First-principles data

## C$_{2}$H$_{12}$N$_{12}$O$_{4}$ (space group C2/c, #15)
HSE06+D3 results
shortest distance from O to its first shell of neighbours: 0.984 Å
longest distance from O to its first shell of neighbours: 1.001 Å

## KTlO (space group C2/m, #12)
HSE06 results
shortest distance from O to its first shell of neighbours: 2.329 Å
longest distance from O to its first shell of neighbours: 2.759 Å

## SrO2 (space group C2/c)
HSE06 results
shortest distance from O to its first shell of neighbours: 1.478 Å
longest distance from O to its first shell of neighbours: 1.478 Å

## La2TaNbO8 (space group C2)
HSE06 results
shortest distance from O to its first shell of neighbours: 1.838 Å
longest distance from O to its first shell of neighbours: 1.931 Å